Simulation summary

a mean-field microkinetic model on RPBE//rev-vdW-DF2 (worse than guessing on published processes) run on thermal ALD of TiSi2 on Si-terminated C49-TiSi2(021) (axes a < c < b) from Ti(CH3)Cl3, then SiHCl3, then H2, doses: 10 Pa for 2 s then 100 Pa for 10 s then 100 Pa for 10 s, with 5 s purges (remark: this model missed its lab check; the model has no sink for the precursor's carbon, so any that stays limits growth; some by-products' volatility is assumed; saturation is unsure, as dense layers rebuild the surface; no growth of TiSi2; that may be false, as this functional puts deposition too far uphill) finished: net per-cycle Si growth at 100 °C = 0.00 atoms/nm², net per-cycle Ti growth at 100 °C = 0.00 atoms/nm², net per-cycle Si growth at 200 °C = 0.00 atoms/nm², net per-cycle Ti growth at 200 °C = 0.00 atoms/nm², net per-cycle Si growth at 300 °C = 0.00 atoms/nm², net per-cycle Ti growth at 300 °C = 0.00 atoms/nm²